Computed values

NbSbO₄ [#33]
functional: r2SCAN with the gap of HSE06, with independent particles
film extinction coefficient at 365 nm: 0.00
Re(ñ) of the film at 365 nm: 2.60